Computed values

When the point defect Sc_Nb in Mo5NbTa2 [I4/mmm, tetragonal] (site fraction 1/4) is calculated with hybrid DFT (HSE06), the density of states N(E) averaged over approximately EF ± 0.4 eV is 0.553 states/eV per atom.